Calculated properties

crystal & symmetry & system & method & result \\
\hline
trigonal NbSnS2Se2 & P-3m1, No. 164 & Va_{Se}[0], 24-atom host supercell & r²SCAN+D3(BJ)+SOC & D(E) averaged from about 0.4 eV below to about 0.4 eV above EF 0.237 states/eV per atom \\
monoclinic FeNiSe4 (iron nickel selenide) & P21/c, No. 14 & - & r²SCAN & D(E) averaged from about 0.4 eV below to about 0.4 eV above EF 0.280 states/eV per atom; spin polarization around the Fermi energy -9.82 %; maximum spin magnetic moment on a single atom 0.968 Bohr magnetons \\
TaIr & Pmma & - & GGA-PBEsol & D(E) averaged from about 0.4 eV below to about 0.4 eV above EF 0.760 states/eV per atom \\
orthorhombic Ta4GaTe2Se2S4 & Imm2, No. 44 & - & MS1 & D(E) averaged from about 0.4 eV below to about 0.4 eV above EF 0.305 states/eV per atom \\
tetragonal TaRh2Ni intermetallic & P4/mmm, No. 123 & H_{i}[0], 32-atom host supercell & r²SCAN+rVV10 & D(E) averaged from about 0.4 eV below to about 0.4 eV above EF 0.598 states/eV per atom \\
LaPdGa2Al4 & P4/mmm & Cu substituting for Pd, 1 in 4 & LDA & D(E) averaged from about 0.4 eV below to about 0.4 eV above EF 0.245 states/eV per atom \\
rhombohedral Ca4Au2Ge (calcium gold germanide) & R-3m, No. 166 & - & GGA-PBEsol & D(E) averaged from about 0.4 eV below to about 0.4 eV above EF 0.400 states/eV per atom \\
Ge5Si2C & Pm & P substituting for Ge (site 3 of 5), 1 in 20 & HSE & D(E) averaged from about 0.4 eV below to about 0.4 eV above EF 0.075 states/eV per atom \\
cubic NbCo4Ag intermetallic & F-43m, No. 216 & Co_{Ag}[0], 24-atom host supercell & r²SCAN & D(E) averaged from about 0.4 eV below to about 0.4 eV above EF 0.999 states/eV per atom; spin polarization around the Fermi energy -50.70 %; net spin magnetic moment per cell 24.97 Bohr magnetons; maximum spin magnetic moment on a single atom 1.831 Bohr magnetons \\
monoclinic TaRuSi (tantalum ruthenium silicide) & P21/m, No. 11 & Ru_{Si}[0] (next to 3 Ru and 6 Ta), 36-atom host supercell & r²SCAN & D(E) averaged from about 0.4 eV below to about 0.4 eV above EF 0.595 states/eV per atom \\
monoclinic Ca2Ag2Zn intermetallic & C2/m, No. 12 & - & optB88-vdW & D(E) averaged from about 0.4 eV below to about 0.4 eV above EF 0.534 states/eV per atom \\
cubic HfRhCuZn intermetallic & F-43m, No. 216 & - & GGA-PBEsol & D(E) averaged from about 0.4 eV below to about 0.4 eV above EF 0.619 states/eV per atom \\